Within Hartree-Fock, WNa<sub>3</sub>O<sub>3</sub>F<sub>3</sub> (R3) is found to have an elastic constant C33 of 75.60 GPa, an elastic constant C44 of 26.01 GPa, a Poisson's ratio (Hill average) of 0.258, a longitudinal speed of sound in a polycrystal of 4.385 km/s, a transverse speed of sound in a polycrystal of 2.505 km/s and an elastic Debye temperature of 347.6 K.

Within HSE, BiIn<sub>2</sub>Ni<sub>4</sub>Ti<sub>4</sub>Sb (I-4) (-1.5% biaxial strain parallel to (001), zero out-of-plane strain) is found to have a lowest optical phonon at the zone centre (negative if imaginary) of 95.54 cm⁻¹.

Within PET-OMat-S (machine-learned potential), AgSb<sub>2</sub>Sn (P4mm) is found to have a lowest optical phonon at the zone centre (negative if imaginary) of -32.29 cm⁻¹.

Zr<sub>4</sub>N<sub>2</sub>AsSb (P-6m2) was studied in HSE, where its volume equals 16.4 Å³/atom.